DFT results

[GW (G0W0@PBE)] MgCdZn3Se5 (R3m): computed smallest direct gap = 2.029 eV